Calculated properties

InNa<sub>4</sub>Br<sub>5</sub> (space group I4/m), (100) surface plane, 19.2 Å film by hybrid DFT (HSE06) → calculated smallest direct gap 3.278 eV